Calculated properties

## SiO2-Y2O3-Al2O3 glass (molar ratio 85.7:10.9:3.4)
a learned potential results
mass density ρ_m: 2.754 g/cm^3
number density: 68.575 atoms/nm³
mean cationic coordination number: 4.423

## amorphous Al39Hf37Mg24 oxide
r²SCAN+rVV10 results
remark: a learned potential made the glass; this method failed its lab check; its conductivities tend to be low
Allen-Feldman thermal conductivity at 100 K: 0.396 W m-1 K-1
Allen-Feldman thermal conductivity at 150 K: 0.602 W m-1 K-1
Allen-Feldman thermal conductivity at 200 K: 0.763 W m-1 K-1
Allen-Feldman thermal conductivity at 250 K: 0.882 W m-1 K-1
Allen-Feldman thermal conductivity at 400 K: 1.08 W m-1 K-1
Allen-Feldman thermal conductivity at 500 K: 1.14 W m-1 K-1

## Te58Ge21Se21 glass
r²SCAN with HSE06's shift results
remark: a learned potential made the glass; this method failed a lab check: Tauc gap, between like materials
computed Tauc bandgap E_g: 0.786 eV

## amorphous Sb24Te39Se37
r²SCAN+rVV10 results
remark: a learned potential made the glass
material density: 5.458 g/cm^3
Young modulus: 19.631 GPa
average coordination number: 2.440
average bond length d_avg: 2.718 Å
formation energy: -0.046 eV atom⁻¹

## amorphous C55Si45 at 2.660 g/cm³
r²SCAN+rVV10 results
remark: a learned potential made the glass; the glass is under strong stress; this method failed its lab check; its conductivities tend to be low
Allen-Feldman thermal conductivity at 600 K: 1.63 W m-1 K-1

## As31Se31Ge26Ga12 glass
r²SCAN+rVV10 results
remark: a learned potential made the glass
phonon heat capacity C_v(100 K) in the harmonic approximation: 0.221 J/(g K)
phonon heat capacity C_v(150 K) in the harmonic approximation: 0.270 J/(g K)
phonon heat capacity C_v(200 K) in the harmonic approximation: 0.294 J/(g K)
phonon heat capacity C_v(250 K) in the harmonic approximation: 0.307 J/(g K)
phonon heat capacity C_v(300 K) in the harmonic approximation: 0.314 J/(g K)
phonon heat capacity C_v(400 K) in the harmonic approximation: 0.322 J/(g K)

## ZnO-In2O3-Ga2O3 glass (19.3 mol% In2O3 and 14 mol% Ga2O3, balance ZnO)
r²SCAN+rVV10 results
remark: a learned potential made the glass
Cahill minimum lattice thermal conductivity at room temperature: 0.92 W m-1 K-1
Cahill-Pohl minimum thermal conductivity at high temperature: 1.0 W m-1 K-1
v_L: 4.99 km/s
v_T: 2.50 km/s

## As49Se31.9Te10.1Ga9 glass
a learned potential results
mass density ρ_m: 4.654 g/cm^3
number density: 34.581 atoms/nm³
average coordination number: 2.744

## SiO2-B2O3 glass (molar ratio 95.3:4.7)
r²SCAN+rVV10 results
remark: a learned potential made the glass; the cells have voids; this method failed its lab check; its conductivities tend to be low
Allen-Feldman thermal conductivity at 100 K: 0.455 W m-1 K-1
Allen-Feldman thermal conductivity at 150 K: 0.634 W m-1 K-1
Allen-Feldman thermal conductivity at 200 K: 0.760 W m-1 K-1
Allen-Feldman thermal conductivity at 250 K: 0.851 W m-1 K-1
Allen-Feldman thermal conductivity at 400 K: 1.02 W m-1 K-1
Allen-Feldman thermal conductivity at 500 K: 1.07 W m-1 K-1

## amorphous Si88B12 oxide
r²SCAN+rVV10 results
remark: a learned potential made the glass; the cells have voids
average BEC of B: 2.18 e
average BEC of O: -1.57 e
average BEC of Si: 3.17 e

## Hf18.18N18.18O45.45Si18.18 glass, Pt substituting for Si, mean over sites
HSE06 results
remark: this method missed its lab check in oxides; a learned potential made the glass; only 3 of 6 sites gave a value
vertical trap level above the valence band edge for q = 0 → +1: 0.21 eV
vertical (Franck–Condon) 0 → +1 transition level below the CBM: 4.26 eV

## amorphous Ge24As15S32Te29
r²SCAN+rVV10 results
remark: a learned potential made the glass
phonon heat capacity C_v(100 K) in the harmonic approximation: 0.211 J/(g K)
phonon heat capacity C_v(150 K) in the harmonic approximation: 0.257 J/(g K)
phonon heat capacity C_v(200 K) in the harmonic approximation: 0.282 J/(g K)
phonon heat capacity C_v(250 K) in the harmonic approximation: 0.296 J/(g K)
phonon heat capacity C_v(300 K) in the harmonic approximation: 0.305 J/(g K)
phonon heat capacity C_v(400 K) in the harmonic approximation: 0.315 J/(g K)